Calculated properties

| Compound | System | Functional | Remark | Quadrupole coupling C_Q of ⁶⁷Zn [MHz] |
|---|---|---|---|---|
| InGaZnO4 with an amorphous structure | Zn atom (bonded to 4 O; to 5 O without the defect; 3.92 Å from the defect) at an O vacancy (charge 0; the missing O was bonded to 2 In, 1 Ga and 1 Zn; nearest metals In at 1.9 Å, Zn at 2.0 Å, Ga at 2.0 Å, In at 2.1 Å and Zn at 3.3 Å) | LAK on r2SCAN geometries | such values missed their lab check; a learned potential made the glass | 43.4 |